First-principles data

* tetragonal potassium platinum phosphide KPt2P2 (I4/mmm, #139): HSE calculated band gap 0.0 eV
* monoclinic SnBrI3 (P21, #4), pressurized to 4 GPa: r²SCAN+D3(BJ) (remark: doubtful) calculated band gap 1.6 eV